Simulation summary

compound; space group; functional; density of states within about 0.4 eV of the Fermi level [states/eV per atom]
W3MoGe2Si6; Pm; r²SCAN; 0.118
Sr2Rh3AgSb4; P-4m2; HSE; 0.419
LaIrCoSi2; I-4m2; HSEsol; 0.276
Ca4Cu6AlInSn8; I-42m; vdW-DF-cx; 0.271